Computed values

Q: What does hybrid DFT (HSE06) give for the S_{Ge}-Bi_{Ge} associate in diamond-cubic Ge (No. 227) (at the measured lattice, charge 0, spin 1/2, about Cs symmetry, nucleus: Bi with 3 Ge at 2.69 to 2.72 Å, part of the defect, 3.58 Å from the atom with the most spin) (remark: this charge is never the stable one; sensitive to the k-mesh; the isotropic part lacks core polarization)?
A: The isotropic ²⁰⁹Bi hyperfine coupling a is 305 MHz and the axial ²⁰⁹Bi hyperfine coupling b (A∥ = a + 2b) is -8.60 MHz.